Computed values

[rev-vdW-DF2//r²SCAN+rVV10] otherwise Cl-passivated Si(001)-2×1 surface, reaction H2Se(g) → SeH* + H* (dissociative adsorption) at the two atoms of one dimer (bare Si and bare Si), periodic surface cell, 2.36 nm² (remark: not checked against measurements): energy of adsorption before reaction, with negative values for bound states = -1.18 eV, E_rxn (product vs. separated reactants) = -2.67 eV
[rev-vdW-DF2//r²SCAN+rVV10] otherwise H-covered 4H-SiC(000-1) with bilayer steps, reaction SiCl4(g) → SiCl3* + Cl* (dissociative adsorption; SiCl3 goes to the C atom and Cl to the Si atom) at an atom of a step's edge and the lower terrace's nearest (bare Si and bare C), 2.62 nm² cell (remark: not checked against measurements): energy of adsorption before reaction, with negative values for bound states = -0.39 eV, E_rxn (product vs. separated reactants) = -1.27 eV
[ωB97M-V//r²SCAN+rVV10 with a CCSD(T) cluster correction] H-covered Ge(110), reaction GeH2(g) + H* → GeH3* (insertion in a surface bond) at a surface Ge atom, periodic surface cell, 1.36 nm² (remark: not checked against measurements): energy of adsorption before reaction, with negative values for bound states = -0.73 eV, E_rxn (product vs. separated reactants) = -2.20 eV
[r²SCAN+rVV10] Si(001)-2×1 with H background coverage around the reaction site and one Sn surface atom at the nearest like site not bonded to that site, reaction Si2H6(g) → SiH3* + SiH3* (dissociative adsorption) at the two atoms of one dimer (bare Si and bare Si), periodic surface cell, 2.36 nm² (remark: not checked against measurements): energy of adsorption before reaction, with negative values for bound states = -0.46 eV, E_rxn (product vs. separated reactants) = -2.68 eV
[r²SCAN+rVV10] fluorinated m-HfO2(-111) with 18.3 F/nm², ligand transfer F* + HCl → Cl* + HF, which hands Cl to a top Hf atom (originally bonded to 5 F and 3 O), 1.31 nm^2 surface supercell (remark: not checked against measurements; the starting site has a lower form; the surface is metastable, as it has a lower form): energy of adsorption before the reaction step (negative if bound) = -0.40 eV
[HSE06-D3(BJ)//r²SCAN+rVV10] clean AlN(10-10), etch step Cl2(g) → Cl (on 1 Al and 1 N) + Cl (on 1 Al) (Cl2 breaking its Cl-Cl bond), 0.93 nm^2 surface supercell (remark: not checked against measurements): energy of adsorption before the reaction step (negative if bound) = -1.11 eV, product energy with respect to the separated reactants = -3.25 eV
[ωB97M-V//r²SCAN+rVV10] (0001) surface of GaN, hydrogen-terminated away from the reaction site, reaction GaCl3(g) + NH2* → NH(GaCl2)* + HCl(g) (exchange with a surface group; the two bonds swap partners) at a surface Ga atom, 0.75 ML H coverage, H on an adjacent Ga, 1.05 nm² surface cell (remark: not checked against measurements; the surface rearranged as it relaxed): energy of adsorption before reaction, with negative values for bound states = -2.54 eV, reaction energy ΔE, separated reactants → separated products = -0.41 eV, energy of reaction from isolated reactants to adsorbed products, before any product desorbs = -0.67 eV, energy of desorption of the gaseous product = 0.26 eV
[ωB97M-V//r²SCAN+rVV10] (01-12)-oriented InF3 surface, ligand transfer F* + SiCl4 → Cl* + SiFCl3, which hands Cl to a top In atom (originally bonded to 6 F), 1.17 nm^2 surface supercell (remark: not checked against measurements): energy of adsorption before the reaction step (negative if bound) = -0.46 eV, overall reaction energy, separated reactants to separated products = -0.85 eV, energy of reaction from the isolated reactants to the adsorbed products, without desorption = -1.07 eV, ΔE_des of the gaseous product = 0.21 eV
[ωB97M-V//r²SCAN+rVV10] Cl-terminated Si(001)-(2×1), reaction SiH2(g) + Cl* → SiH2Cl* (insertion in a surface bond) at a surface Ge atom next to Ge, periodic surface cell, 2.36 nm² (remark: not checked against measurements; a structure isn't fully relaxed): energy of adsorption before reaction, with negative values for bound states = -1.64 eV, E_rxn (product vs. separated reactants) = -3.09 eV
[r²SCAN+rVV10] clean (110)-oriented InP surface, reaction PH2C(CH3)3(g) → PHC(CH3)3* + H* (dissociative adsorption; PHC(CH3)3 goes to the In atom and H to the P atom) at two bonded surface atoms (bare In and bare P), slab area 1.47 nm² per cell (remark: not checked against measurements): energy change on reactant adsorption (adsorbed minus separated) = -1.17 eV, energy change on forming the product from the separated reactants = -0.89 eV
[HSE06-D3(BJ)//r²SCAN+rVV10] hydroxylated anatase TiO2(001), with 4.7 terminal OH per nm², reaction O-TiCl3* + H2O → O-TiCl2(OH)* + HCl (co-reactant's ligand exchange; following O-H* + TiCl4 → O-TiCl3* + HCl; the grafted Ti is bonded to one O and one OH of the surface), 1.28 nm² cell (remark: not checked against measurements): energy of adsorption before reaction, with negative values for bound states = -0.93 eV
[RPBE//r²SCAN+rVV10] clean Si0.75Ge0.25(001)-(2×1) surface of a layer commensurate with the silicon lattice (−1.0% in-plane strain), reaction SiH2Cl2(g) → SiHCl2* + H* (dissociative adsorption) at the two atoms of one dimer (bare Si and bare Si), periodic surface cell, 2.36 nm² (remark: not checked against measurements; one random arrangement of the alloy): energy of adsorption before reaction, with negative values for bound states = 0.27 eV, E_rxn (product vs. separated reactants) = -1.50 eV
[rev-vdW-DF2//r²SCAN+rVV10] (010)-oriented β-Ga2O3 with a hydroxylated surface, 5.8 terminal and 5.8 bridge-bonded OH per nm², reaction O-H* + AlMe2(OiPr) → O-AlMe(OiPr)* + CH4 (first ligand exchange), periodic surface cell, 1.37 nm² (remark: not checked against measurements): energy of adsorption before reaction, with negative values for bound states = -1.87 eV, reaction energy ΔE, separated reactants → separated products = -3.27 eV, E_rxn at the most stable site found (separated products vs. separated reactants) = -3.51 eV, energy of reaction from isolated reactants to adsorbed products, before any product desorbs = -3.36 eV, energy of desorption of the gaseous product = 0.09 eV
[ωB97M-V//r²SCAN+rVV10 with a CCSD(T) cluster correction] SiO2(101) surface (α-cristobalite) bearing 4.9 OH/nm² as single silanols, reaction O-SiMe3* + H → O-SiMe2(CH2)* + H2 (hydrogen abstraction by a radical; following O-H* + SiMe3(NMe2) → O-SiMe3* + HNMe2; the grafted Si is bonded to one O of the surface), periodic surface cell, 1.63 nm² (remark: not checked against measurements): energy of adsorption before reaction, with negative values for bound states = 0.01 eV, reaction energy ΔE, separated reactants → separated products = -0.10 eV, energy of reaction from isolated reactants to adsorbed products, before any product desorbs = -0.12 eV, energy of desorption of the gaseous product = 0.02 eV
[r²SCAN+rVV10] clean IrO2(110), etch step CF4(g) → CF3 (on 1 Ir and 1 O) + F (on 1 Ir) (CF4 breaking its C-F bond), 1.20 nm^2 surface supercell (remark: not checked against measurements): energy of adsorption before the reaction step (negative if bound) = -0.62 eV, product energy with respect to the separated reactants = -2.41 eV
[rev-vdW-DF2//r²SCAN+rVV10] (0001) surface of β-Si3N4 terminated by OH (6.0 nm⁻²) and NH (6.0 nm⁻²), etch step (*N)2(*NH)Si(OH) + HF(g) → (*N)2SiF(OH)···*NH2 (HF adding across the Si-N back bond (to *NH)), supercell cross-section 1.50 nm² (remark: not checked against measurements; the surface is metastable, as it has a lower form): energy change on adsorption of the intact reactant (negative if bound) = -0.54 eV, energy of reaction (infinitely separated reactants to product) = 0.37 eV
[r²SCAN+rVV10] β-phase ZrF4(100), ligand transfer F* + HCl → Cl* + HF, which hands Cl to a top Zr atom (originally bonded to 6 F), 1.54 nm^2 surface supercell (remark: not checked against measurements): energy of adsorption before the reaction step (negative if bound) = -0.66 eV, overall reaction energy, separated reactants to separated products = 0.25 eV, energy of reaction from the isolated reactants to the adsorbed products, without desorption = -0.29 eV, ΔE_des of the gaseous product = 0.54 eV
[HSE06-D3(BJ)//r²SCAN+rVV10] (0001)-oriented α-Al2O3 with a hydroxylated surface, 15.3 bridge-bonded OH per nm², reaction O-H* + Si2Cl6 → O-Si(SiCl3)Cl2* + HCl (first ligand exchange; SiCl3 = trichlorosilyl), periodic surface cell, 1.37 nm² (remark: not checked against measurements; that state lies past the path's highest saddle): energy of adsorption before reaction, with negative values for bound states = -0.86 eV
[RPBE//r²SCAN+rVV10] GaF3(01-12), fivefold site, ligand transfer F* + SiHCl(CH3)2 → Cl* + SiHF(CH3)2, which hands Cl to a top Ga atom (originally bonded to 5 F), 2.01 nm^2 surface supercell (remark: not checked against measurements): energy of adsorption before the reaction step (negative if bound) = -0.04 eV, energy of reaction from the isolated reactants to the adsorbed products, without desorption = -0.03 eV
[r²SCAN+rVV10] bare Pd(111), reaction SiMe3(NMe2) → SiMe3* + NMe2* (dissociative adsorption), 1.05 nm² cell (remark: not checked against measurements; r2SCAN+rVV10's magnetism here may be an artefact): energy of adsorption before reaction, with negative values for bound states = -1.51 eV, E_rxn (product vs. separated reactants) = -0.94 eV, reaction energy at the most stable site found, from separated reactants to product = -1.40 eV